Simulation summary

Mo(CO)6(ads) on clean Pt(111), non-dissociative adsorption, θ = 0.94 nm⁻²; rev-vdW-DF2 (remark: at best metastable, as a reacted form is lower in r2SCAN+rVV10); shortest bond from adsorbate C to surface Pt 1.96 Å